Relaxed structures from a DFT study of antisite disorder in CoAl (Pm-3m); long-range order parameter 0.75, where 1 is ordered and 0 random, begun with parallel moments

They can include metastable forms, forms that only their symmetry keeps from distorting, and reference structures, such as a clean host or a free molecule. Many lattices were held, and may come from another functional. Learned potentials proposed many of the starting structures, and made any amorphous part.

A periodic cell (106 Al and 106 Co atoms, net moment 48.8 μB), relaxed in PBEsol with the lattice free:
212
Lattice="-0.009 -11.37 5.7332 2.8357 -5.684 -11.4686 14.1897 2.8527 2.8646" pbc="T T T"
Co 4.304 -7.068 -10.043
Al 9.939 -4.299 -9.983
Co 2.931 -8.546 -8.692
Al 5.683 -8.501 -8.716
Co 2.91 -5.689 -8.551
Co 5.709 -5.715 -8.585
Co 8.516 -5.703 -8.574
Co 11.396 -5.701 -8.563
Al 9.913 -7.12 -7.161
Al 9.924 -4.264 -7.175
Co 4.288 -12.871 -7.113
Al 4.17 -9.989 -7.073
Al 9.92 -9.983 -7.14
Al 7.192 -9.926 -7.07
Al 12.687 -7.207 -7.085
Al 4.233 -7.064 -7.107
Al 7.149 -7.049 -7.08
Al 4.277 -4.322 -7.099
Al 7.156 -4.319 -7.1
Al 12.689 -4.169 -7.077
Al 15.599 -4.015 -7.02
Co 5.67 -8.517 -5.773
Co 11.31 -5.686 -5.755
Co 14.173 -5.7 -5.81
Co 5.717 -2.853 -5.831
Co 2.852 -2.849 -5.762
Co 8.528 -2.843 -5.762
Co 2.817 -14.226 -5.697
Co 2.749 -11.359 -5.749
Co 11.302 -11.4 -5.724
Co 5.685 -11.298 -5.741
Co 8.549 -11.339 -5.655
Co 11.31 -8.555 -5.705
Co 14.162 -8.572 -5.664
Co 2.824 -8.524 -5.716
Co 8.526 -8.503 -5.695
Co 2.792 -5.696 -5.698
Co 5.714 -5.672 -5.705
Co 8.536 -5.659 -5.692
Co 11.29 -2.811 -5.714
Co 5.647 -14.267 -5.568
Co 14.139 -2.751 -5.627
Al 4.242 -12.673 -4.435
Al 12.7 -10.039 -4.36
Al 15.711 -10.032 -4.376
Al 15.654 -7.05 -4.372
Al 12.704 -4.315 -4.359
Al 15.67 -4.347 -4.368
Al 15.789 -1.384 -4.378
Al 4.154 -15.779 -4.346
Al 7.177 -15.72 -4.325
Al 9.886 -12.786 -4.278
Al 12.771 -12.768 -4.285
Al 4.259 -9.924 -4.3
Al 7.087 -9.947 -4.289
Al 4.274 -7.102 -4.315
Al 7.099 -7.063 -4.299
Al 9.917 -7.087 -4.295
Al 12.72 -7.055 -4.349
Al 1.487 -4.195 -4.263
Al 4.308 -4.247 -4.306
Al 9.894 -4.249 -4.303
Co 7.096 -4.127 -4.301
Al 12.589 -1.377 -4.307
Co 7.124 -12.765 -4.247
Al 9.921 -9.934 -4.247
Al 9.86 -1.401 -4.247
Co 14.184 -14.253 -2.875
Co 3 -14.189 -2.874
Al 5.696 -14.156 -2.946
Co 8.471 -14.216 -2.862
Co 2.859 -11.353 -2.876
Co 5.688 -11.375 -2.884
Co 11.312 -11.371 -2.861
Co 8.509 -11.344 -2.862
Al 14.201 -8.585 -2.869
Co 2.868 -8.527 -2.861
Co 5.671 -8.517 -2.9
Co 8.495 -8.509 -2.888
Co 11.373 -8.518 -2.911
Co 2.855 -5.696 -2.916
Co 5.674 -5.656 -2.921
Co 11.343 -5.676 -2.88
Co 14.185 -5.682 -2.868
Co 8.5 -5.643 -2.852
Co 8.475 -2.85 -2.875
Co 2.857 -2.766 -2.897
Co 11.364 -2.824 -2.883
Al 14.222 -2.814 -2.944
Co 5.655 -2.742 -2.862
Co 11.301 -14.194 -2.842
Co 14.179 -11.302 -2.811
Al 12.714 -12.845 -1.51
Al 4.293 -9.939 -1.466
Al 7.125 -9.915 -1.45
Al 9.971 -7.172 -1.53
Al 1.385 -7.1 -1.484
Al 4.274 -7.085 -1.466
Al 7.044 -7.11 -1.524
Al 1.46 -4.312 -1.517
Al 6.992 -4.213 -1.549
Al 9.987 -4.154 -1.528
Co 9.839 -1.427 -1.505
Al 12.739 -1.397 -1.457
Al 9.913 -12.756 -1.434
Co 15.623 -12.755 -1.409
Al 4.226 -12.693 -1.387
Al 7.148 -12.712 -1.376
Al 15.753 -9.984 -1.398
Al 1.415 -9.948 -1.446
Co 9.873 -9.933 -1.433
Al 12.555 -9.935 -1.424
Al 12.712 -7.053 -1.381
Al 15.649 -7.052 -1.377
Al 4.235 -4.257 -1.432
Al 12.714 -4.306 -1.398
Al 15.652 -4.312 -1.393
Al 1.443 -1.409 -1.446
Al 4.247 -1.508 -1.343
Al 7.238 -1.517 -1.304
Al 11.103 0.069 -0.194
Al 14.184 -11.413 -0.063
Co 14.187 -8.58 -0.055
Co 2.82 -8.492 -0.11
Co 2.828 -5.736 -0.088
Co 14.189 -2.833 -0.089
Co 5.747 -0.029 -0.069
Co 5.704 -11.353 0.043
Co 8.538 -11.351 0.002
Co 2.825 -11.328 0.049
Co 11.294 -11.34 0.002
Co 5.706 -8.465 -0.048
Co 11.299 -8.506 0.011
Co 8.54 -8.431 -0.039
Co 5.663 -5.65 -0.027
Co 11.254 -5.681 0.012
Co 14.181 -5.673 -0.019
Al 8.545 -5.596 -0.04
Co 8.506 -3.011 0.045
Co 2.796 -2.873 0.041
Co 5.66 -2.899 0.038
Co 11.313 -2.815 -0.03
Co 2.831 -0.011 -0.031
Co 14.181 0.016 -0.007
Co 8.558 0.007 0.06
Al 4.229 -9.793 1.238
Al 4.284 -12.89 1.291
Al 1.34 -12.848 1.327
Al 7.176 -9.878 1.293
Co 4.247 -7.038 1.323
Al 12.799 -1.502 1.349
Al 12.785 1.542 1.304
Co 7.133 -12.899 1.371
Co 1.429 -9.858 1.386
Al 1.398 -7.267 1.352
Al 12.757 -7.107 1.406
Al 7.062 -7.034 1.394
Al 1.462 -4.449 1.376
Al 12.75 -4.26 1.411
Al 9.809 -1.54 1.417
Al 4.327 -1.368 1.35
Al 9.902 -9.911 1.463
Al 12.714 -9.876 1.472
Al 15.67 -9.877 1.457
Al 9.955 -7.136 1.509
Co 4.151 -4.416 1.503
Al 6.936 -4.242 1.547
Al 7.093 -1.443 1.467
Al 9.815 1.556 1.452
Al 9.999 -4.223 1.554
Co 14.19 -11.425 2.749
Al 2.764 -11.248 2.731
Al 5.823 -11.478 2.79
Co 8.396 -8.458 2.848
Co 14.222 -8.466 2.847
Co 14.15 -5.703 2.793
Co 14.175 -2.846 2.849
Co 14.162 2.794 2.821
Co 8.407 -11.357 2.852
Co 11.311 -11.326 2.907
Co 2.947 -8.518 2.918
Co 11.343 -8.514 2.901
Al 5.581 -8.343 2.906
Al 2.926 -5.912 2.941
Co 0.12 -5.777 2.886
Co 8.489 -5.685 2.869
Co 11.35 -5.704 2.879
Co 8.486 -2.882 2.912
Co 5.591 -2.812 2.899
Co 11.368 -2.77 2.881
Co 5.621 -5.774 2.955
Al 11.324 0.014 2.955
Al 14.22 0.083 2.988
Co 9.791 -9.891 4.191
Al 12.832 -9.879 4.216
Co 7.06 -7.096 4.339
Al 9.868 -7.121 4.301
Al 12.793 -7.102 4.297
Al 9.926 -4.29 4.316
Al 12.766 -4.286 4.285
Al 7.221 -9.891 4.414
Al 1.366 -9.834 4.359
Al 12.798 -1.584 4.44
Al 4.24 -9.937 4.467
Al 4.252 -7.142 4.692
Co 11.293 -8.545 5.679
Co 14.273 -8.482 5.682
Co 11.345 -5.699 5.716
Co 14.208 -5.723 5.697
Co 5.731 -8.56 5.797
Co 8.486 -8.458 5.773
Al 12.737 -7.103 7.2

A periodic cell (106 Al and 106 Co atoms, net moment 48.7 μB), relaxed in PBEsol with the lattice free:
212
Lattice="-2.8573 5.7093 -11.445 2.8602 -11.3724 -5.7001 -14.2557 -2.8332 0.0029" pbc="T T T"
Co -0.029 -5.666 -17.121
Al -4.191 -4.303 -15.853
Al -12.831 -7.077 -15.705
Al -10.018 -7.09 -15.742
Al -7.11 -7.093 -15.679
Al -4.27 -7.084 -15.724
Al -1.408 -4.228 -15.719
Co -8.625 -5.698 -14.357
Al -5.571 -2.765 -14.362
Co -11.429 -8.527 -14.324
Co -8.553 -8.527 -14.327
Co -14.223 -5.665 -14.287
Co -11.408 -5.684 -14.28
Co 0.027 -5.729 -14.29
Co -5.645 -5.591 -14.311
Co -2.789 -5.649 -14.332
Co -14.231 -2.756 -14.327
Co -11.39 -2.816 -14.321
Co -8.528 -2.813 -14.348
Co -2.894 -2.831 -14.274
Al -10.047 -7.17 -12.959
Al -4.185 -7 -12.952
Al -7.207 -4.393 -12.983
Al -4.215 1.492 -12.953
Al -9.977 -9.934 -12.865
Co -12.811 -7.077 -12.859
Co -7.246 -6.979 -12.917
Al -12.815 -4.286 -12.861
Al -10.027 -4.157 -12.949
Al -1.343 -4.246 -12.876
Al -7.282 -1.483 -12.858
Al -1.439 -1.423 -12.868
Co -7.212 1.452 -12.928
Al -12.735 -9.805 -12.766
Al -1.464 -7.02 -12.787
Al -4.119 -4.322 -12.849
Al -15.739 -1.48 -12.823
Al -12.665 -1.478 -12.789
Co -4.458 -1.471 -12.769
Co -9.943 -1.391 -12.843
Al -10.08 1.509 -12.752
Al -5.845 -8.285 -11.583
Al -5.795 0.087 -11.563
Co 0.062 -8.464 -11.453
Co -14.215 -2.85 -11.461
Co -14.243 -0.004 -11.52
Co -2.862 -0.006 -11.458
Co -14.251 2.874 -11.477
Co -8.594 2.891 -11.456
Co -8.516 -8.455 -11.44
Co -2.871 -8.478 -11.431
Co -11.382 -8.431 -11.419
Al -8.64 -5.772 -11.39
Co -14.224 -5.671 -11.439
Co -11.325 -5.705 -11.445
Co -2.803 -5.664 -11.383
Co -5.704 -5.61 -11.419
Co 0.026 -5.646 -11.412
Co -8.526 -2.972 -11.42
Co -11.369 -2.864 -11.407
Al -5.707 -2.909 -11.399
Co -2.8 -2.866 -11.441
Co -11.396 0.027 -11.412
Co -8.551 0.041 -11.44
Co -11.417 2.843 -11.35
Co -5.696 2.767 -11.441
Co -2.821 2.875 -11.441
Al -15.614 -1.462 -10.069
Al -15.606 1.496 -10.113
Al -4.194 1.488 -10.084
Al -4.354 4.323 -10.099
Al -12.813 -9.908 -9.975
Al -7.089 -9.903 -10.022
Al -4.322 -9.888 -10.025
Al -10.012 -9.835 -10.036
Al -12.793 -7.076 -10.023
Co -9.941 -7.134 -9.952
Al -1.403 -7.092 -9.978
Al -12.817 -4.252 -10.012
Al -1.389 -4.245 -9.99
Al -4.093 -1.459 -10.036
Al -12.846 -1.415 -10.009
Al -9.997 -1.395 -10.035
Al -1.389 -1.405 -10.018
Al -12.845 1.42 -10.043
Co -9.975 1.442 -10.019
Al -7.311 1.572 -9.983
Al -4.208 -7.041 -9.943
Al -4.188 -4.324 -9.911
Al -10.049 -4.226 -9.915
Al -7.335 -1.459 -9.934
Al -7.165 -7.082 -9.808
Al -7.142 -4.271 -9.828
Co -5.705 -11.38 -8.587
Co -11.367 -11.34 -8.551
Co -2.848 -8.568 -8.571
Co -5.668 -8.505 -8.58
Co -11.394 -5.708 -8.587
Co 0.001 -5.665 -8.563
Co -14.255 -5.647 -8.588
Co -2.832 -2.858 -8.564
Co -11.427 -2.811 -8.554
Co -5.667 -2.73 -8.621
Co -14.319 0.025 -8.579
Co -11.423 0.018 -8.645
Al -5.663 -0.011 -8.602
Co -2.882 0.046 -8.578
Co -5.656 2.817 -8.585
Al -2.816 2.959 -8.577
Co -8.534 -8.596 -8.518
Co -11.413 -8.493 -8.523
Co -0.041 -8.507 -8.545
Co -5.678 -5.674 -8.539
Co -2.802 -5.671 -8.517
Co -8.576 -5.649 -8.536
Co -14.241 -2.825 -8.537
Co -8.611 -2.843 -8.523
Co -8.565 0.036 -8.546
Co -8.618 2.914 -8.486
Al -8.409 -11.293 -8.42
Al -9.928 -7.064 -7.204
Al 1.379 -7.147 -7.198
Al -12.905 -7.03 -7.186
Al -12.757 -4.31 -7.192
Al -1.477 -1.457 -7.22
Al -10.016 -1.39 -7.151
Al -12.789 -1.325 -7.195
Al -10.08 1.39 -7.248
Al -10.049 -12.824 -7.07
Al -10.016 -9.919 -7.101
Co -6.972 -9.903 -7.119
Co -4.34 -9.934 -7.119
Co -1.43 -9.909 -7.111
Al 1.414 -9.935 -7.131
Al -7.103 -7.124 -7.107
Al -4.262 -7.123 -7.145
Al -1.432 -7.123 -7.101
Al -10.02 -4.262 -7.112
Al -1.406 -4.251 -7.117
Al -7.103 -4.243 -7.137
Al -4.28 -4.241 -7.129
Al -7.197 -1.443 -7.089
Al -1.418 1.44 -7.147
Al -7.145 1.462 -7.13
Al -4.206 -1.446 -7.014
Al -4.258 1.457 -7.027
Co -8.538 -11.366 -5.792
Co -2.837 -11.383 -5.778
Co 0.02 -11.375 -5.764
Co -8.579 -2.85 -5.768
Co -5.724 -11.392 -5.737
Co -11.415 -11.32 -5.685
Co -8.548 -8.563 -5.75
Co -2.835 -8.557 -5.71
Co -5.671 -8.518 -5.705
Co 0.004 -8.512 -5.718
Co -11.403 -5.734 -5.657
Co -8.544 -5.674 -5.731
Co -2.849 -5.657 -5.73
Co 0.034 -5.71 -5.708
Co -5.713 -5.645 -5.682
Al -14.272 -2.865 -5.69
Co -11.457 -2.813 -5.71
Co -5.702 -2.8 -5.713
Co -2.818 -2.826 -5.695
Co -0.007 -2.768 -5.699
Co -14.239 0.008 -5.699
Co -11.409 0.032 -5.687
Co -8.581 0.042 -5.738
Co -5.724 0.022 -5.696
Co -2.787 0.015 -5.697
Al -11.468 -8.467 -5.643
Al -4.311 -10.023 -4.383
Al -4.255 -7.072 -4.415
Al -7.189 -4.188 -4.37
Al -9.932 -1.453 -4.354
Al -7.132 -9.965 -4.343
Al -7.154 -7.164 -4.334
Al -9.824 -7.095 -4.292
Co -1.438 -7.079 -4.285
Al -12.783 -4.265 -4.25
Al -1.43 -4.304 -4.286
Al -9.933 -4.212 -4.322
Al -4.24 -4.154 -4.323
Al -7.158 -1.431 -4.327
Al -4.218 1.49 -4.348
Al -9.914 -10.002 -4.234
Al 1.338 -7.176 -4.192
Al -12.978 -7.075 -4.218
Al -1.543 -1.463 -4.193
Al -12.793 -1.361 -4.247
Co -4.314 -1.373 -4.218
Al -1.477 1.512 -4.213
Co -14.256 -2.806 -2.899
Co -8.55 -2.849 -2.879
Co -5.735 -2.829 -2.864
Co -0.057 -5.755 -2.819
Co -8.485 -5.672 -2.832
Co -2.904 -5.687 -2.845
Al -5.765 -5.635 -2.804
Co -2.871 -2.869 -2.836
Co -11.38 -2.825 -2.838
Co 0.029 -2.789 -2.848
Co -2.92 0.033 -2.83
Al -5.661 0.084 -2.76
Al -11.293 -5.688 -2.723
Co -9.922 -4.258 -1.414
Al -12.875 -4.182 -1.386
Al -9.896 -1.548 -1.369
Al -7.205 -1.454 -1.374
Al -4.213 -1.538 -1.382
Al -1.42 -1.419 -1.433

A periodic cell (106 Al and 106 Co atoms, net moment 42.8 μB), relaxed in PBEsol with the lattice free:
212
Lattice="-2.8547 5.7019 -11.4356 2.8565 -11.3572 -5.6949 -14.2424 -2.8305 0.0024" pbc="T T T"
Co -0.03 -5.657 -17.107
Al -4.188 -4.297 -15.839
Al -12.819 -7.068 -15.688
Al -10.011 -7.081 -15.728
Al -7.104 -7.082 -15.667
Al -4.267 -7.075 -15.71
Al -1.408 -4.221 -15.705
Co -11.422 -8.516 -14.313
Co -8.548 -8.516 -14.315
Co -14.204 -5.662 -14.273
Co -11.396 -5.677 -14.271
Co -8.619 -5.689 -14.348
Co 0.03 -5.719 -14.275
Co -5.641 -5.583 -14.299
Co -2.786 -5.643 -14.319
Co -14.218 -2.754 -14.315
Co -11.381 -2.814 -14.309
Co -8.523 -2.808 -14.335
Al -5.567 -2.766 -14.349
Co -2.891 -2.834 -14.262
Al -7.203 -4.387 -12.97
Al -9.97 -9.919 -12.854
Al -10.048 -7.161 -12.947
Co -12.81 -7.07 -12.856
Co -7.244 -6.969 -12.909
Al -4.182 -6.992 -12.942
Al -10.021 -4.156 -12.937
Al -1.339 -4.241 -12.865
Al -1.44 -1.424 -12.857
Co -7.208 1.449 -12.916
Al -4.211 1.491 -12.943
Al -12.722 -9.785 -12.754
Al -1.464 -7.011 -12.775
Al -12.801 -4.289 -12.849
Al -4.114 -4.319 -12.838
Al -15.724 -1.48 -12.813
Al -12.654 -1.478 -12.778
Al -7.275 -1.482 -12.848
Co -4.453 -1.465 -12.768
Co -9.935 -1.39 -12.831
Al -10.071 1.507 -12.744
Al -5.842 -8.271 -11.575
Al -5.786 0.084 -11.555
Co -14.202 -2.848 -11.453
Co -14.231 -0.004 -11.511
Co -14.238 2.869 -11.468
Co -2.87 -8.467 -11.421
Co 0.062 -8.453 -11.443
Co -11.372 -8.417 -11.409
Co -8.51 -8.443 -11.429
Al -8.637 -5.77 -11.378
Co -14.211 -5.668 -11.432
Co -11.314 -5.7 -11.438
Co -2.801 -5.658 -11.373
Co -5.702 -5.604 -11.409
Co 0.026 -5.638 -11.402
Co -8.521 -2.97 -11.411
Co -11.359 -2.862 -11.397
Al -5.697 -2.903 -11.392
Co -2.802 -2.864 -11.432
Co -11.385 0.025 -11.403
Co -8.543 0.04 -11.43
Co -2.861 -0.006 -11.45
Co -5.692 2.764 -11.432
Co -8.586 2.888 -11.446
Co -2.818 2.872 -11.433
Co -11.407 2.839 -11.341
Al -15.601 -1.462 -10.063
Al -15.592 1.493 -10.106
Al -4.19 1.486 -10.077
Al -4.349 4.317 -10.091
Al -12.8 -9.894 -9.968
Al -7.082 -9.889 -10.015
Al -4.32 -9.873 -10.018
Al -10.004 -9.82 -10.028
Al -12.777 -7.067 -10.022
Al -1.403 -7.083 -9.969
Al -12.805 -4.25 -10.006
Al -1.389 -4.24 -9.983
Al -4.088 -1.457 -10.027
Al -12.835 -1.415 -10.002
Al -9.988 -1.396 -10.025
Al -1.389 -1.403 -10.011
Al -12.834 1.417 -10.036
Co -9.966 1.439 -10.011
Al -7.303 1.568 -9.975
Co -9.92 -7.127 -9.939
Al -4.206 -7.032 -9.934
Al -4.185 -4.318 -9.903
Al -10.042 -4.225 -9.907
Al -7.327 -1.459 -9.927
Al -7.16 -7.074 -9.797
Al -7.135 -4.265 -9.821
Co -5.7 -11.364 -8.58
Co -2.848 -8.557 -8.563
Co -5.662 -8.494 -8.572
Co -11.384 -5.704 -8.58
Co 0 -5.657 -8.557
Co -14.242 -5.641 -8.582
Co -2.828 -2.855 -8.557
Co -5.661 -2.726 -8.614
Co -14.307 0.025 -8.573
Co -11.414 0.017 -8.638
Al -5.657 -0.011 -8.596
Co -2.879 0.047 -8.571
Co -5.649 2.814 -8.579
Al -2.811 2.954 -8.569
Co -11.358 -11.326 -8.543
Co -8.528 -8.587 -8.509
Co -11.403 -8.483 -8.515
Co -0.041 -8.495 -8.538
Co -5.673 -5.667 -8.532
Co -2.8 -5.664 -8.51
Co -8.569 -5.643 -8.529
Co -14.228 -2.822 -8.531
Co -11.417 -2.809 -8.547
Co -8.604 -2.84 -8.517
Co -8.557 0.034 -8.54
Co -8.61 2.91 -8.48
Al -8.399 -11.274 -8.411
Al -9.92 -7.057 -7.199
Al 1.376 -7.137 -7.19
Al -12.893 -7.023 -7.18
Al -12.747 -4.305 -7.187
Al -1.475 -1.454 -7.214
Al -12.777 -1.325 -7.19
Al -10.071 1.388 -7.241
Al -10.039 -12.807 -7.065
Al -10.009 -9.906 -7.095
Co -6.964 -9.889 -7.112
Co -4.336 -9.921 -7.112
Co -1.431 -9.895 -7.104
Al 1.41 -9.921 -7.124
Al -7.096 -7.115 -7.102
Al -4.258 -7.114 -7.138
Al -1.432 -7.113 -7.095
Al -10.012 -4.257 -7.107
Al -7.097 -4.238 -7.132
Al -4.276 -4.235 -7.124
Al -1.404 -4.246 -7.11
Al -10.008 -1.389 -7.145
Al -7.19 -1.44 -7.085
Al -1.416 1.438 -7.141
Al -7.138 1.46 -7.124
Al -4.202 -1.443 -7.011
Al -4.255 1.455 -7.022
Co -8.532 -11.352 -5.788
Co -2.836 -11.368 -5.772
Co 0.019 -11.36 -5.759
Co -8.571 -2.847 -5.764
Co -5.72 -11.379 -5.732
Co -11.406 -11.306 -5.681
Co -8.541 -8.552 -5.746
Co -5.665 -8.505 -5.698
Co -2.832 -8.544 -5.702
Co 0.001 -8.499 -5.711
Co -11.394 -5.729 -5.655
Co -8.538 -5.668 -5.728
Co 0.033 -5.702 -5.702
Co -5.707 -5.638 -5.678
Co -2.846 -5.649 -5.725
Al -14.257 -2.862 -5.684
Co -11.447 -2.811 -5.704
Co -5.697 -2.796 -5.71
Co -2.815 -2.821 -5.691
Co -0.007 -2.763 -5.694
Co -14.226 0.007 -5.693
Co -11.399 0.032 -5.683
Co -8.573 0.041 -5.734
Co -5.718 0.022 -5.69
Co -2.784 0.019 -5.693
Al -11.46 -8.458 -5.636
Al -4.309 -10.009 -4.381
Al -4.249 -7.062 -4.411
Al -7.182 -4.184 -4.367
Al -7.126 -9.952 -4.34
Al -7.149 -7.154 -4.332
Al -9.817 -7.087 -4.289
Co -1.44 -7.067 -4.272
Al -1.429 -4.298 -4.282
Al -9.923 -4.208 -4.321
Al -4.237 -4.15 -4.321
Al -9.924 -1.451 -4.35
Al -7.154 -1.429 -4.324
Al -4.215 1.49 -4.344
Al -9.905 -9.99 -4.23
Al 1.334 -7.169 -4.186
Al -12.964 -7.065 -4.214
Al -12.771 -4.262 -4.246
Al -1.541 -1.46 -4.188
Al -12.778 -1.359 -4.241
Co -4.311 -1.371 -4.215
Al -1.476 1.51 -4.208
Co -14.243 -2.802 -2.897
Co -8.542 -2.846 -2.878
Co -5.729 -2.825 -2.862
Co -8.477 -5.666 -2.831
Co -2.906 -5.675 -2.842
Co -0.056 -5.746 -2.818
Al -5.759 -5.629 -2.803
Co -2.87 -2.864 -2.834
Co -11.368 -2.826 -2.834
Co 0.028 -2.785 -2.845
Co -2.918 0.035 -2.827
Al -5.658 0.087 -2.758
Al -11.279 -5.678 -2.718
Co -9.909 -4.252 -1.412
Al -12.864 -4.178 -1.386
Al -9.886 -1.548 -1.369
Al -7.198 -1.452 -1.374
Al -4.21 -1.533 -1.38
Al -1.421 -1.417 -1.432

A periodic cell (106 Al and 106 Co atoms, net moment 45 μB), relaxed in PBEsol with the lattice free:
212
Lattice="-2.8507 5.694 -11.4231 2.8527 -11.3416 -5.6888 -14.2209 -2.826 0.0023" pbc="T T T"
Co -0.03 -5.648 -17.089
Al -4.181 -4.294 -15.821
Al -12.8 -7.058 -15.668
Al -9.996 -7.071 -15.713
Al -4.26 -7.065 -15.693
Al -1.403 -4.217 -15.687
Al -7.093 -7.073 -15.649
Co -11.406 -8.502 -14.298
Co -8.535 -8.504 -14.3
Co -14.182 -5.656 -14.256
Co -11.382 -5.672 -14.255
Co -8.607 -5.681 -14.334
Co 0.033 -5.71 -14.259
Co -5.635 -5.574 -14.282
Co -2.779 -5.638 -14.304
Co -14.196 -2.752 -14.299
Co -11.364 -2.809 -14.294
Co -8.512 -2.802 -14.319
Al -5.565 -2.772 -14.332
Co -2.886 -2.833 -14.246
Al -7.195 -4.381 -12.954
Al -10.037 -7.15 -12.938
Co -7.236 -6.958 -12.9
Al -4.174 -6.984 -12.93
Al -10.007 -4.151 -12.924
Al -1.33 -4.237 -12.85
Co -7.199 1.449 -12.899
Al -4.206 1.492 -12.931
Al -9.955 -9.905 -12.84
Co -12.786 -7.063 -12.842
Al -1.46 -7.001 -12.76
Al -12.782 -4.29 -12.834
Al -4.106 -4.319 -12.825
Al -15.699 -1.476 -12.8
Al -12.634 -1.479 -12.763
Al -7.268 -1.481 -12.832
Co -4.439 -1.459 -12.771
Co -9.922 -1.388 -12.817
Al -1.437 -1.425 -12.843
Al -12.703 -9.765 -12.739
Al -10.054 1.505 -12.729
Al -5.836 -8.256 -11.566
Co -14.208 -0.004 -11.5
Al -5.776 0.084 -11.544
Co -14.216 2.865 -11.458
Co -2.865 -8.455 -11.409
Co -11.353 -8.401 -11.396
Co -8.496 -8.43 -11.419
Co 0.064 -8.441 -11.432
Al -8.622 -5.764 -11.368
Co -14.19 -5.662 -11.421
Co -11.298 -5.699 -11.429
Co -2.796 -5.651 -11.36
Co -5.694 -5.598 -11.398
Co 0.028 -5.628 -11.39
Co -8.512 -2.965 -11.398
Co -11.342 -2.86 -11.384
Al -5.681 -2.896 -11.384
Co -2.803 -2.861 -11.42
Co -14.181 -2.846 -11.441
Co -11.366 0.025 -11.39
Co -8.533 0.039 -11.417
Co -2.859 -0.007 -11.44
Co -5.684 2.761 -11.42
Co -8.574 2.884 -11.433
Co -2.814 2.868 -11.423
Co -11.388 2.835 -11.328
Al -15.578 -1.46 -10.054
Al -15.57 1.492 -10.097
Al -4.183 1.486 -10.066
Al -4.341 4.311 -10.08
Al -12.781 -9.879 -9.957
Al -7.07 -9.874 -10.007
Al -4.315 -9.858 -10.01
Al -9.988 -9.809 -10.016
Al -12.76 -7.057 -10.015
Al -1.4 -7.073 -9.959
Al -12.786 -4.246 -9.996
Al -1.387 -4.234 -9.973
Al -4.079 -1.454 -10.011
Al -12.816 -1.413 -9.991
Al -9.974 -1.394 -10.013
Al -1.387 -1.403 -10.002
Al -12.814 1.415 -10.025
Co -9.951 1.438 -10
Al -7.294 1.566 -9.966
Co -9.905 -7.119 -9.923
Al -4.2 -7.022 -9.923
Al -4.179 -4.313 -9.891
Al -10.027 -4.22 -9.896
Al -7.316 -1.457 -9.918
Al -7.147 -7.065 -9.784
Al -7.123 -4.258 -9.812
Co -5.691 -11.346 -8.57
Co -5.652 -8.483 -8.561
Co -2.843 -8.545 -8.553
Co -11.368 -5.698 -8.569
Co -14.22 -5.633 -8.573
Co -5.652 -2.72 -8.606
Co -14.287 0.026 -8.564
Co -11.397 0.018 -8.629
Al -5.649 -0.009 -8.588
Co -2.874 0.049 -8.561
Co -5.641 2.809 -8.57
Al -2.804 2.951 -8.557
Co -11.342 -11.309 -8.533
Co -8.512 -8.578 -8.497
Co -11.387 -8.472 -8.506
Co -0.042 -8.483 -8.528
Co -5.664 -5.658 -8.523
Co -2.795 -5.656 -8.5
Co -8.555 -5.635 -8.518
Co 0.001 -5.649 -8.548
Co -2.822 -2.851 -8.547
Co -14.207 -2.817 -8.525
Co -11.401 -2.805 -8.539
Co -8.591 -2.837 -8.509
Co -8.544 0.035 -8.532
Co -8.598 2.905 -8.472
Al -8.383 -11.252 -8.398
Al 1.372 -7.127 -7.181
Al -12.875 -7.014 -7.172
Al -9.906 -7.048 -7.187
Al -12.729 -4.299 -7.18
Al -1.472 -1.45 -7.206
Al -12.759 -1.322 -7.183
Al -10.056 1.386 -7.236
Al -10.022 -12.788 -7.057
Al -9.997 -9.892 -7.085
Co -6.948 -9.873 -7.101
Co -4.33 -9.905 -7.101
Co -1.43 -9.881 -7.096
Al 1.407 -9.906 -7.115
Al -7.084 -7.105 -7.093
Al -4.25 -7.103 -7.13
Al -1.429 -7.102 -7.086
Al -9.997 -4.25 -7.1
Al -7.086 -4.231 -7.125
Al -4.268 -4.228 -7.116
Al -1.401 -4.239 -7.102
Al -9.994 -1.387 -7.138
Al -7.179 -1.438 -7.078
Al -1.412 1.435 -7.132
Al -7.129 1.458 -7.117
Al -4.195 -1.44 -7.003
Al -4.248 1.454 -7.014
Co -2.831 -11.351 -5.766
Co -8.518 -11.335 -5.783
Co 0.019 -11.344 -5.752
Co -8.558 -2.842 -5.759
Co -5.711 -11.363 -5.726
Co -11.389 -11.29 -5.674
Co -8.528 -8.541 -5.74
Co -5.655 -8.49 -5.69
Co -2.825 -8.531 -5.693
Co -0.002 -8.486 -5.702
Co -11.377 -5.721 -5.65
Co -8.525 -5.66 -5.723
Co 0.032 -5.695 -5.691
Co -5.698 -5.629 -5.673
Co -2.84 -5.64 -5.717
Al -14.233 -2.855 -5.675
Co -11.432 -2.806 -5.698
Co -5.688 -2.791 -5.705
Co -2.811 -2.814 -5.685
Co -0.007 -2.759 -5.687
Co -14.204 0.007 -5.687
Co -11.382 0.032 -5.678
Co -8.561 0.04 -5.729
Co -5.71 0.023 -5.683
Co -2.78 0.02 -5.686
Al -11.445 -8.448 -5.628
Al -4.305 -9.995 -4.377
Al -4.241 -7.051 -4.405
Al -7.171 -4.178 -4.364
Al -7.116 -9.937 -4.336
Al -9.803 -7.077 -4.284
Al -7.14 -7.143 -4.328
Co -1.439 -7.055 -4.253
Al -1.427 -4.289 -4.276
Al -9.908 -4.202 -4.319
Al -4.232 -4.14 -4.318
Al -9.91 -1.448 -4.345
Al -7.143 -1.427 -4.321
Al -4.208 1.489 -4.341
Al -9.889 -9.977 -4.224
Al 1.334 -7.161 -4.179
Al -12.943 -7.051 -4.208
Al -12.751 -4.257 -4.241
Al -1.541 -1.457 -4.183
Al -12.756 -1.355 -4.233
Co -4.305 -1.367 -4.212
Al -1.474 1.509 -4.203
Co -14.221 -2.797 -2.893
Co -8.528 -2.842 -2.877
Co -5.719 -2.82 -2.86
Co -8.465 -5.658 -2.827
Co -2.908 -5.66 -2.836
Co -0.051 -5.734 -2.815
Al -5.75 -5.622 -2.8
Co -2.869 -2.858 -2.831
Co -11.349 -2.827 -2.83
Co 0.027 -2.779 -2.843
Co -2.915 0.036 -2.824
Al -5.651 0.088 -2.758
Al -11.258 -5.667 -2.711
Al -12.846 -4.171 -1.384
Co -9.888 -4.245 -1.408
Al -9.87 -1.546 -1.368
Al -4.206 -1.529 -1.379
Al -7.187 -1.45 -1.373
Al -1.42 -1.413 -1.431
